First-principles data

compound & symmetry & method & bulk modulus [GPa] \\
\hline
InHf4N3 & P63/mmc & DFT (r2SCAN) & 198 \\
Ge₂Ho₂Rh & No. 12 & DFT (r2SCAN) & 106 \\
In₃La₃Pt₂Zn & No. 189 & DFT (r2SCAN) & 82 \\
Nb4CrSi3 & I4/mcm & DFT (r2SCAN) & 188 \\